First-principles data

[r2SCAN+rVV10] surface obtained by adsorbing 12.0 HBr per nm² on bare a-InGaZnO4, 1.16 nm² slab cell (remark: a rebuilt layer, which a real surface needn't reach; from a provisional projection; one patch of a glass that a learned potential made): mean ICOHP of the intact back bonds to O before the modification (lifted surface In bonded to 3 Br of the added atoms) = -2.35 eV, mean ICOHP of the intact back bonds to O after the modification (lifted surface In bonded to 3 Br of the added atoms) = -2.62 eV
[r2SCAN+rVV10] previously adsorbate-free (110) face of rutile-structure SnO2 in which 2 bromine atoms take the place of each of 3.1 oxygen atoms per nm², 1.29 nm² slab cell (remark: from a provisional projection; sensitive to the slab's thickness): mean ICOHP of the intact back bonds to O before the modification (surface Sn bonded to 1 Br of the added atoms) = -4.66 eV, mean ICOHP of the intact back bonds to O after the modification (surface Sn bonded to 1 Br of the added atoms) = -4.52 eV
[r2SCAN+rVV10] reconstructed SiO2 (α-cristobalite) (101) with NH2, after adsorbing 4.9 HF per nm², 1.63 nm² slab cell (remark: from a provisional projection; the surface is metastable, as it has a lower form): mean ICOHP of the intact back bonds to O before the modification (surface Si bonded to 1 F of the added atoms) = -8.89 eV, mean ICOHP of the intact back bonds to O after the modification (surface Si bonded to 1 F of the added atoms) = -9.25 eV